r2SCAN run on Pt5Cu2Sn (No. 55) finished: volume per atom = 15 A^3/atom
r2SCAN run on La2Pt6Ga (No. 12) finished: volume per atom = 19 A^3/atom
r2SCAN+rVV10 run on Ca2HgUS6 (No. 146) finished: volume per atom = 26 A^3/atom
r2SCAN run on Y3AgSn3 (C2/m) finished: volume per atom = 26 A^3/atom